{"compound": "Ge3As2", "space_group": "C2/m", "system": "temperature: 300", "method": "Boltzmann equation in PET-MAD (on a structure that the potential relaxed and DFT didn't)", "MLIP-BTE ⟨κ_lat⟩ at room temperature [W m-1 K-1]": 13.80, "lattice thermal conductivity along the most conductive direction at room temperature from the Boltzmann transport equation with a machine-learned potential [W m-1 K-1]": 23.30, "lattice contribution to the thermal conductivity at room temperature, minimized over direction (Boltzmann equation, ML interatomic potential) [W m-1 K-1]": 8.20, "lattice thermal conductivity anisotropy ratio κ_max/κ_min at room temperature (BTE, machine-learned potential)": 2.82, "average isotopically pure lattice thermal conductivity at room temperature (BTE, machine-learning potential) [W m-1 K-1]": 14.50, "mean ratio of phonon linewidth to phonon frequency at room temperature from the Boltzmann equation with MLIP force constants [%]": 0.5}